formula, space group, theory, remark, energy of mixing from WO3 and WS3 in the P4/nmm structure [meV/atom]
monoclinic W2S3O3, No. 12, PET-MAD-S 1.6 (machine-learned potential), doubtful: the cell and its end members may not have kept one structure, 5.599